Zr16Cd5Ga5N8 (No. 187); DFT (r2SCAN); density: 7.17 g/cm³; energy above competing phases: 54 meV/atom; cohesive energy: 5.51 eV/atom; states at Fermi level: 0.32 per eV per atom
Hf3BeSi2Te (No. 63); r²SCAN+rVV10; density: 9.48 g/cm³; cohesive energy: 5.98 eV/atom; states at Fermi level: 0.206 per eV per atom